{"formula": "CaRhIn₆", "sg": "No. 123", "xc": "r²SCAN", "average Bader volume of Ca [Å3]": 17.2, "average Bader volume of Rh [Å3]": 22.0, "average Bader volume of In [Å3]": 26.7}
{"formula": "Fr₂MnBr₄", "sg": "No. 11", "xc": "r2SCAN+U+rVV10", "average Bader volume of Fr [Å3]": 44.2, "average Bader volume of Mn [Å3]": 14.8, "average Bader volume of Br [Å3]": 43.2}
{"formula": "CrMoO₄", "sg": "No. 109", "xc": "r2SCAN+U", "average Bader volume of Cr [Å3]": 7.6, "average Bader volume of Mo [Å3]": 9.6, "average Bader volume of O [Å3]": 11.6}
{"formula": "Rb₄SnGeSe₆", "sg": "No. 1", "xc": "r2SCAN+rVV10", "average Bader volume of Rb [Å3]": 29.7, "average Bader volume of Sn [Å3]": 21.6, "average Bader volume of Ge [Å3]": 16.1, "average Bader volume of Se [Å3]": 43.0}
{"formula": "cubic double perovskite Ba₂ZnUO₆", "xc": "r²SCAN", "average Bader volume of Ba [Å3]": 22.6, "average Bader volume of Zn [Å3]": 8.8, "average Bader volume of U [Å3]": 13.5, "average Bader volume of O [Å3]": 13.4}
{"formula": "Hf₂ZrRu₃", "sg": "No. 123", "xc": "r²SCAN", "average Bader volume of Hf [Å3]": 12.9, "average Bader volume of Zr [Å3]": 12.9, "average Bader volume of Ru [Å3]": 21.1}
{"formula": "Sc₂NiZn₁₆", "sg": "No. 160", "xc": "r²SCAN", "average Bader volume of Sc [Å3]": 12.8, "average Bader volume of Ni [Å3]": 14.5, "average Bader volume of Zn [Å3]": 14.9}
{"formula": "CaAu2In4", "sg": "Cmmm", "xc": "r²SCAN", "average Bader volume of Ca [Å3]": 15.7, "average Bader volume of Au [Å3]": 29.8, "average Bader volume of In [Å3]": 23.5}
{"formula": "Ba₄TiAs₄", "sg": "No. 137", "xc": "r2SCAN+rVV10", "average Bader volume of Ba [Å3]": 30.2, "average Bader volume of Ti [Å3]": 11.5, "average Bader volume of As [Å3]": 43.1}
{"formula": "SrMgAu₂Ge₂", "sg": "No. 164", "xc": "r²SCAN", "average Bader volume of Sr [Å3]": 19.4, "average Bader volume of Mg [Å3]": 6.0, "average Bader volume of Au [Å3]": 28.1, "average Bader volume of Ge [Å3]": 22.7}
{"formula": "Sn3Br5Cl", "sg": "Cmmm", "xc": "r2SCAN+rVV10", "average Bader volume of Sn [Å3]": 23.4, "average Bader volume of Br [Å3]": 40.8, "average Bader volume of Cl [Å3]": 34.8}
{"formula": "CoPdAu", "sg": "No. 129", "xc": "r²SCAN", "average Bader volume of Co [Å3]": 10.8, "average Bader volume of Pd [Å3]": 15.6, "average Bader volume of Au [Å3]": 17.6}
{"formula": "LaTiPO", "sg": "No. 129", "xc": "r²SCAN", "average Bader volume of La [Å3]": 20.1, "average Bader volume of Ti [Å3]": 12.0, "average Bader volume of P [Å3]": 29.8, "average Bader volume of O [Å3]": 13.7}
{"formula": "Mg₄As₂O", "sg": "No. 139", "xc": "r²SCAN", "average Bader volume of Mg [Å3]": 5.8, "average Bader volume of As [Å3]": 38.5, "average Bader volume of O [Å3]": 15.1}
{"formula": "HfZr₂PdCu₂Al₃", "sg": "No. 38", "xc": "r²SCAN", "average Bader volume of Hf [Å3]": 15.3, "average Bader volume of Zr [Å3]": 15.0, "average Bader volume of Pd [Å3]": 28.5, "average Bader volume of Cu [Å3]": 22.5, "average Bader volume of Al [Å3]": 10.7}
{"formula": "CaPd7Sb2", "sg": "I4/mmm", "xc": "r²SCAN", "average Bader volume of Ca [Å3]": 11.5, "average Bader volume of Pd [Å3]": 19.3, "average Bader volume of Sb [Å3]": 18.7}
{"formula": "CeNiB4", "sg": "I4/mmm", "xc": "r²SCAN", "average Bader volume of Ce [Å3]": 16.9, "average Bader volume of Ni [Å3]": 11.2, "average Bader volume of B [Å3]": 8.4}
{"formula": "AcPd₂Al₃", "sg": "No. 191", "xc": "r²SCAN", "average Bader volume of Ac [Å3]": 24.3, "average Bader volume of Pd [Å3]": 24.8, "average Bader volume of Al [Å3]": 14.2}
{"formula": "C₁₆H₃₄Cu₂N₈O₂PtS₄", "sg": "No. 2", "xc": "r2SCAN+rVV10", "average Bader volume of N [Å3]": 14.2, "average Bader volume of H [Å3]": 6.1, "average Bader volume of Cu [Å3]": 10.9, "average Bader volume of Pt [Å3]": 22.1, "average Bader volume of C [Å3]": 8.9, "average Bader volume of O [Å3]": 15.2}
{"formula": "Tl2HgSnBr4", "sg": "C2/m", "xc": "r2SCAN+rVV10", "average Bader volume of Tl [Å3]": 29.1, "average Bader volume of Hg [Å3]": 34.6, "average Bader volume of Sn [Å3]": 23.3, "average Bader volume of Br [Å3]": 35.3}
{"formula": "Cr2Ni6Ru", "sg": "C2/m", "xc": "r²SCAN", "average Bader volume of Cr [Å3]": 9.9, "average Bader volume of Ni [Å3]": 11.3, "average Bader volume of Ru [Å3]": 14.9}
{"formula": "SrCaSn₂As₂", "sg": "No. 99", "xc": "r2SCAN+rVV10", "average Bader volume of Sr [Å3]": 19.1, "average Bader volume of Ca [Å3]": 15.1, "average Bader volume of Sn [Å3]": 30.3, "average Bader volume of As [Å3]": 37.4}
{"formula": "La2Pt12Ga7", "sg": "P-6", "xc": "r²SCAN", "average Bader volume of La [Å3]": 20.2, "average Bader volume of Pt [Å3]": 19.8, "average Bader volume of Ga [Å3]": 11.4}
{"formula": "Cd₃AsIBr₂", "sg": "No. 6", "xc": "r2SCAN+rVV10", "average Bader volume of Cd [Å3]": 23.1, "average Bader volume of As [Å3]": 31.4, "average Bader volume of I [Å3]": 49.4, "average Bader volume of Br [Å3]": 38.2}
{"formula": "Sc₄Co₇Ge₆", "sg": "No. 229", "xc": "r²SCAN", "average Bader volume of Sc [Å3]": 10.1, "average Bader volume of Co [Å3]": 13.5, "average Bader volume of Ge [Å3]": 17.2}
{"formula": "Sr₂Ag₃AuGa₄", "sg": "No. 115", "xc": "r²SCAN", "average Bader volume of Sr [Å3]": 19.5, "average Bader volume of Ag [Å3]": 24.1, "average Bader volume of Au [Å3]": 26.6, "average Bader volume of Ga [Å3]": 19.8}
{"formula": "Ca₂Zn₂Al", "sg": "No. 71", "xc": "r²SCAN", "average Bader volume of Ca [Å3]": 15.7, "average Bader volume of Zn [Å3]": 28.0, "average Bader volume of Al [Å3]": 26.8}
{"formula": "RbLi₂VS₄", "sg": "No. 40", "xc": "r2SCAN+rVV10", "average Bader volume of Rb [Å3]": 29.8, "average Bader volume of Li [Å3]": 3.6, "average Bader volume of V [Å3]": 9.6, "average Bader volume of S [Å3]": 37.5}
{"formula": "LiScPtAl", "sg": "No. 216", "xc": "r²SCAN", "average Bader volume of Li [Å3]": 3.4, "average Bader volume of Sc [Å3]": 11.0, "average Bader volume of Pt [Å3]": 36.2, "average Bader volume of Al [Å3]": 12.5}
{"formula": "DyAgTe2", "sg": "P-421m", "xc": "r2SCAN+rVV10", "average Bader volume of Ag [Å3]": 23.1, "average Bader volume of Dy [Å3]": 17.4, "average Bader volume of Te [Å3]": 37.8}
{"formula": "SrTaSbO6", "sg": "P-31c", "xc": "r²SCAN", "average Bader volume of Sr [Å3]": 17.9, "average Bader volume of Ta [Å3]": 9.1, "average Bader volume of Sb [Å3]": 9.0, "average Bader volume of O [Å3]": 15.8}
{"formula": "Mg₂In₂Se₅", "sg": "No. 164", "xc": "r2SCAN+rVV10", "average Bader volume of Mg [Å3]": 6.2, "average Bader volume of In [Å3]": 20.6, "average Bader volume of Se [Å3]": 35.3}